First-principles data

With r²SCAN, we obtain for Li substituting for Ni in MoNiAl10 (R-3) (1 in 4) a substitutional energy of 0.3 eV.
Calculations on Cu2ScMg (Fm-3m) with TM (remark: doubtful: it includes the strain energy of another functional's geometry) yield a formation energy from the elements of -0.1 eV/atom.